Simulation summary

Al2Te5 (space group Cmc2_1, #36), (001) biaxial strain, ε = +2% / HSE06+D3 / maximum distance from Te to its first-shell neighbors 3.012 Å / perpendicular strain ε⊥ along the (001) normal -1.327 %